NiF₃ (nickel(III) fluoride) (P312, #149); DFT-r2SCAN; maximum on-site magnetic moment 1.61 μ_B; net magnetization 0.00 T; ferromagnetic stabilization energy relative to the lowest competing magnetic order -28 meV per magnetic atom